DFT results

CuIn4N4 (space group P-6m2, #187) by r²SCAN => transmittance of daylight through a film 200 nm thick 4 %, plasmonic quality −ε1/ε2 at 555 nm 0.00, reflectance at 555 nm 21 %, contrast of the reflectance between polarisations at 555 nm 11 points
NNaSn (space group R3m, #160) by r2SCAN+rVV10 => density 4.98 g/cm³, energy above competing phases 13 meV/atom, cohesive energy 3.35 eV/atom
S4SiSn2 (space group P21, #4) by HSE06, on the structure from r2SCAN+rVV10, of the electrons alone, at long wavelengths => birefringence in HSE06 0.219, refractive index in HSE06 2.683
LiO2Ti (space group P-4m2, #115) by r²SCAN => magnetic moment 0.06 μB per atom